Computed values

Task: estimate the r2SCAN+rVV10 result for R-3m LaCuO2(01-12) on P4/nmm LaCuOS(102).
Answer: work of separation W_sep 1.12 J/m², shortest nearest-neighbor distance across the interface 2.39 Å and dipole-induced potential shift at the interface -0.427 eV